Calculated properties

Formula; Symmetry; Theory; Remark; Calculated band gap [eV]
GaPm2SbO7; Imma; HSE06; 4f levels left out; 4.11
Pd7MnSb2As2; I4/mmm; r2SCAN; -; 0.00
C7H6S4; P21/c; r2SCAN+rVV10; -; 2.00
SnCdBr4; C2/m; HSE06; -; 2.96